Calculated properties

r²SCAN+rVV10 with HSE06 band edges predicts that P21/m HfSe3(001) on C2/m Al2O3(100) has a valence band lineup (HfSe3 measured from Al2O3) of 1.95 eV and a conduction band lineup (HfSe3 measured from Al2O3) of -3.86 eV. r²SCAN+rVV10 with HSE06 band edges gives P3121 BaZnO2(01-12) on C2/c Ba2ZnO3(010) a valence band lineup (BaZnO2 measured from Ba2ZnO3) of -0.497 eV and a conduction band lineup (BaZnO2 measured from Ba2ZnO3) of -0.986 eV. r²SCAN+rVV10 with HSE06 band edges gives Pbcn CaB2O4(101) on P-4m2 CdZnTe2(100) [zincblende (110)] a valence band lineup (CaB2O4 measured from CdZnTe2) of -3.89 eV and a conduction band lineup (CaB2O4 measured from CdZnTe2) of 1.80 eV. r²SCAN+rVV10 with HSE06 band edges predicts that Pa-3 RuTe2(100) on I4/mmm Ca4Bi2O(001) has a valence band lineup (RuTe2 measured from Ca4Bi2O) of -0.976 eV and a conduction band lineup (RuTe2 measured from Ca4Bi2O) of -1.20 eV. r²SCAN+rVV10 with HSE06 band edges predicts that Pnma Ca2Ge(011) on C2/m SrBi2O4(100) has a valence band lineup (Ca2Ge measured from SrBi2O4) of 3.43 eV and a conduction band lineup (Ca2Ge measured from SrBi2O4) of 0.586 eV. r²SCAN+rVV10 with HSE06 band edges gives the SrMg2As2(0001)/Cu2CdSiSe4(010) interface, fit 2 a valence band lineup (SrMg2As2 measured from Cu2CdSiSe4) of 0.692 eV and a conduction band lineup (SrMg2As2 measured from Cu2CdSiSe4) of 0.976 eV. r²SCAN+rVV10 with HSE06 band edges gives the SrMoO4(001)/SrZnF4(001) interface a valence band lineup (SrMoO4 measured from SrZnF4) of 1.60 eV and a conduction band lineup (SrMoO4 measured from SrZnF4) of -0.878 eV. r²SCAN+rVV10 with HSE06 band edges gives the ZnTiO3(0001)/rhombohedral MoS2(0001) interface a valence band lineup (ZnTiO3 measured from MoS2) of -0.568 eV and a conduction band lineup (ZnTiO3 measured from MoS2) of 2.78 eV. r²SCAN+rVV10 with HSE06 band edges gives the PtF4(100)/hexagonal MoS2(0001) interface a valence band lineup (PtF4 measured from MoS2) of -2.13 eV and a conduction band lineup (PtF4 measured from MoS2) of -0.279 eV. r²SCAN+rVV10 with HSE06 band edges predicts that the Zn2SiO4(21-31)/Bi2GeTe4(0001) interface has a valence band lineup (Zn2SiO4 measured from Bi2GeTe4) of -2.18 eV and a conduction band lineup (Zn2SiO4 measured from Bi2GeTe4) of 2.33 eV. r²SCAN+rVV10 with HSE06 band edges predicts that the MgTe(10-10)/Si2CN4(100) interface has a valence band lineup (MgTe measured from Si2CN4) of 2.83 eV and a conduction band lineup (MgTe measured from Si2CN4) of 0.172 eV. r²SCAN+rVV10 with HSE06 band edges predicts that the NaBr(100)/BaS3(100) interface has a valence band lineup (NaBr measured from BaS3) of -1.45 eV and a conduction band lineup (NaBr measured from BaS3) of 1.44 eV. r²SCAN+rVV10 with HSE06 band edges predicts that the trigonal GeO2(10-11)/AlAsO4(01-12) interface has a valence band lineup (GeO2 measured from AlAsO4) of -0.0204 eV and a conduction band lineup (GeO2 measured from AlAsO4) of -0.819 eV. r²SCAN+rVV10 with HSE06 band edges gives Fm-3m AgBr(110) on Imma Zn2SnO4(001) [spinel (100)] a valence band lineup (AgBr measured from Zn2SnO4) of 1.41 eV and a conduction band lineup (AgBr measured from Zn2SnO4) of 0.538 eV. r²SCAN+rVV10 with HSE06 band edges predicts that the Al5C3N(0001)/CaF2(111) interface has a valence band lineup (Al5C3N measured from CaF2) of 5.48 eV and a conduction band lineup (Al5C3N measured from CaF2) of -1.71 eV. r²SCAN+rVV10 with HSE06 band edges predicts that the SnSe(100) (Pnma)/AlInP2(100) [zincblende (110)] interface has a valence band lineup (SnSe measured from AlInP2) of 0.549 eV and a conduction band lineup (SnSe measured from AlInP2) of -0.655 eV. r²SCAN+rVV10 with HSE06 band edges gives P42/n Ag4SiO4(110) on P212121 Ag2SiO3(010) a valence band lineup (Ag4SiO4 measured from Ag2SiO3) of 0.430 eV and a conduction band lineup (Ag4SiO4 measured from Ag2SiO3) of 0.209 eV. r²SCAN+rVV10 with HSE06 band edges gives Fm-3m PbSe(100) on P4/nmm LaCuOS(001) a valence band lineup (PbSe measured from LaCuOS) of 0.169 eV and a conduction band lineup (PbSe measured from LaCuOS) of -2.38 eV. r²SCAN+rVV10 with HSE06 band edges gives the La2O2Te(103)/AlSb(110) interface a valence band lineup (La2O2Te measured from AlSb) of -1.07 eV and a conduction band lineup (La2O2Te measured from AlSb) of -0.0102 eV. r²SCAN+rVV10 with HSE06 band edges gives the GaSb(110)/Ba2OTe(001) interface a valence band lineup (GaSb measured from Ba2OTe) of 0.975 eV and a conduction band lineup (GaSb measured from Ba2OTe) of -0.826 eV. r²SCAN+rVV10 with HSE06 band edges gives the SrBi2O4(100)/BaSnO3(100) interface, fit 2 a valence band lineup (SrBi2O4 measured from BaSnO3) of 0.443 eV and a conduction band lineup (SrBi2O4 measured from BaSnO3) of 1.39 eV. r²SCAN+rVV10 with HSE06 band edges predicts that the Ag2ZnSiS4(010)/Cs2HgO2(101) interface has a valence band lineup (Ag2ZnSiS4 measured from Cs2HgO2) of -2.32 eV and a conduction band lineup (Ag2ZnSiS4 measured from Cs2HgO2) of -2.75 eV. r²SCAN+rVV10 with HSE06 band edges predicts that the P(010)/SrCl2(111) interface has a valence band lineup (P measured from SrCl2) of 3.48 eV and a conduction band lineup (P measured from SrCl2) of -2.78 eV. r²SCAN+rVV10 with HSE06 band edges gives the SrMg2N2(0001)/CuGaS2(110) interface, fit 2 a valence band lineup (SrMg2N2 measured from CuGaS2) of -0.375 eV and a conduction band lineup (SrMg2N2 measured from CuGaS2) of 0.386 eV. r²SCAN+rVV10 with HSE06 band edges gives the MgRh2O4(100)/monoclinic Ga2O3(100) interface a valence band lineup (MgRh2O4 measured from Ga2O3) of 1.33 eV and a conduction band lineup (MgRh2O4 measured from Ga2O3) of 0.279 eV. r²SCAN+rVV10 with HSE06 band edges predicts that the Ca4Bi2O(001)/trigonal SiO2(10-11) interface, fit 2 has a valence band lineup (Ca4Bi2O measured from SiO2) of 5.29 eV and a conduction band lineup (Ca4Bi2O measured from SiO2) of -1.65 eV. r²SCAN+rVV10 with HSE06 band edges predicts that I-42m Cu2CdGeTe4(110) on R-3m KPrTe2(10-11) (remark: 4f levels left out) has a valence band lineup (Cu2CdGeTe4 measured from KPrTe2) of 0.625 eV and a conduction band lineup (Cu2CdGeTe4 measured from KPrTe2) of -0.451 eV. r²SCAN+rVV10 with HSE06 band edges gives the InSb(100)/trigonal Pr2O3(0001) interface (remark: 4f levels left out) a valence band lineup (InSb measured from Pr2O3) of 2.85 eV and a conduction band lineup (InSb measured from Pr2O3) of -2.26 eV. r²SCAN+rVV10 with HSE06 band edges gives the PbF2(111)/GaAs(111)B interface, fit 2 a valence band lineup (PbF2 measured from GaAs) of -3.79 eV and a conduction band lineup (PbF2 measured from GaAs) of 0.328 eV. r²SCAN+rVV10 with HSE06 band edges predicts that the Ba4Sb2O(101)/CuInS2(103) interface has a valence band lineup (Ba4Sb2O measured from CuInS2) of 0.864 eV and a conduction band lineup (Ba4Sb2O measured from CuInS2) of 0.632 eV. r²SCAN+rVV10 with HSE06 band edges gives the SiC(110) (F-43m)/Sr3BiN(110) interface a valence band lineup (SiC measured from Sr3BiN) of -0.636 eV and a conduction band lineup (SiC measured from Sr3BiN) of 0.862 eV. r²SCAN+rVV10 with HSE06 band edges gives the KSmS2(10-11)/cubic ZnS(110) interface (remark: 4f levels left out) a valence band lineup (KSmS2 measured from ZnS) of 0.285 eV and a conduction band lineup (KSmS2 measured from ZnS) of -0.0279 eV.